{"compound": "clean monoclinic HfO2(-111) surface", "system": "recoil ejection of Hf from the surface, Hf bound to the surface by 6 Hf-O bonds and 0.91 Å lower than the top atom of the slab, kicked 25° off the outward normal along a random unobstructed azimuth, 1.31 nm² lateral cell, 0 K", "method": "r²SCAN", "mean Hf-O bond length between it and the substrate before the kick [Å]": 2.13, "Bader charge on the kicked Hf atom before the kick [e]": 2.60, "pre-recoil average Bader net charge of the oxygen atoms bonded to it [e]": -1.30}